Calculated properties

| Formula | Space group | Functional | Rate of energy dissipation of a hot electron by POP scattering [eV/ps] | hot-electron scattering time for polar LO-phonon emission [fs] | hot-electron effective mass [m_e] | hot-hole −dE/dt from polar LO-phonon emission [eV/ps] | Polar LO-phonon emission time τ_em of hot holes [fs] | hot-hole effective mass m_h* [m_e] |
|---|---|---|---|---|---|---|---|---|
| KSnAs | P6₃mc, No. 186 | r2SCAN+rVV10 | 0.195 | 62.7 | 0.134 | 0.403 | 31.2 | 0.513 |